First-principles data

Hf2SnS4Te2 (P3m1, #156), -2.4% equibiaxial strain in (0001) / HSE12s / average DOS within approximately ±0.2 eV of the Fermi level: 0.185 states/eV per atom
SrAgIn (P-62m, #189) / vdW-DF2 / average DOS within approximately ±0.2 eV of the Fermi level: 0.648 states/eV per atom
VPdN2 (I-42d, #122) / DFT-r2SCAN / average DOS within approximately ±0.2 eV of the Fermi level: 0.681 states/eV per atom
Ir4MgZnHf2 (I4/mmm), on the lattice of Ir4MgZnAl2 / DFT (LDA) / average DOS within approximately ±0.2 eV of the Fermi level: 0.176 states/eV per atom
OsPt4Ni3 (I4/mmm, #139) / r2SCAN+rVV10 / average DOS within approximately ±0.2 eV of the Fermi level: 1.228 states/eV per atom / spin polarization near EF: -53.78 % / largest on-site spin moment: 0.932 μ_B
Hf5Mn4Cu (P4/mmm), +2.4% uniaxial strain along [110] / HSEsol / average DOS within approximately ±0.2 eV of the Fermi level: 0.597 states/eV per atom / spin polarization near EF: -41.99 % / largest on-site spin moment: 3.355 μ_B
manganese diselenide (Cmmm, #65) / DFT-PBEsol / average DOS within approximately ±0.2 eV of the Fermi level: 0.794 states/eV per atom / largest on-site spin moment: 2.392 μ_B; vs expt.: MnSe2 (pyrite, Pa-3): ordered moment = 5 μB (for Mn)
ZrCd3 (Pm-3m, #221) / DFT (LDA) / average DOS within approximately ±0.2 eV of the Fermi level: 0.834 states/eV per atom / average vF: 3.828 10⁵ m/s